We ran PET-OMat-S (machine-learned potential) on Pd6Pt2ZnCd3 in I4mm and found that its elastic Debye temperature is 255.4 K. When a Cd atom occupying a P lattice site in Mg$_2$PN$_3$ in #36 (25% Cd) is calculated with DFT-LDA, the net spin moment of the cell is 2.999 μB and the largest spin moment on one atom is 0.521 μB. We ran HSE06 hybrid DFT on CrCoPt$_2$ in #123 and found that its density of states within about 0.4 eV of the Fermi level is 0.478 states/eV per atom, its spin polarisation near the Fermi level is 26.76 % and its largest spin moment on one atom is 3.478 μB. We ran r2SCAN meta-GGA on the (10$\bar{1}$0) face of Ca$_3$Mg$_3$In$_2$ in #189 (6.9 Å film) and found that its calculated band gap is 0.0 eV. We ran r2SCAN meta-GGA on a Sc atom occupying a Ta lattice site (site 2 of 4) in Ta$_8$RuAlC$_6$ in #187 (12.5% Sc) and found that its density of states within about 0.4 eV of the Fermi level is 0.356 states/eV per atom. We ran HSE06 hybrid DFT on Ba$_4$N$_2$ClI in #12 and found that its lattice constant a is 4.145 Å, its lattice constant c is 47.77 Å, its density is 5.184 g/cm³, its mean distance to the nearest neighbour is 2.969 Å and its mean distance from Cl to its 6 nearest neighbours is 3.337 Å. We ran r2SCAN+rVV10 on an Al atom occupying a Ga lattice site (5-fold site) in Ba$_2$Zn$_4$Ga$_3$Ge in #21 (1 in 9) and found that its substitution energy is 0.4 eV. When a Br atom occupying a S lattice site (site 3 of 3) in La$_3$TiAlS$_7$ in #173 (1 in 14) is calculated with r2SCAN+rVV10 (remark: doubtful), the spin polarisation near the Fermi level is 37.42 %.